Simulation summary

PET-OMat-S (machine-learned potential) predicts that PdAuSn8 (C222, #21) has a modulus of rigidity (Hill average) of 15.60 GPa and an E_VRH of 42.39 GPa.